When GaEt3 adsorbed on dried amorphous SiO2, with strained, exposed Si and 1.4 free OH per nm² (undissociated, 0.69 molecules/nm²) is calculated with HSE06-D3//r2SCAN+rVV10 (remark: the same calculation in r2SCAN+rVV10 missed its lab check; one small patch, and a learned potential made the glass; the surface is metastable, as it has a lower form; at best metastable, as a reacted form is lower in r2SCAN+rVV10), the E_slab+ads − E_slab − E_ads,free is -0.99 eV.